r2SCAN predicts that CsCl-type CsI (Pm-3m) (pressure: 4 GPa) (remark: doubtful) has a hole mass (harmonic mean over directions) of 0.731 m_e. PBEsol predicts that Al3GaN4 (P-43m) (biaxial ε_∥ = +0.8%, (001) plane) has a hole mass (harmonic mean over directions) of 0.623 m_e, an energy relative to the unstrained cell of 1.068 meV/atom and a mean in-plane stress, positive in tension of 2.079 GPa.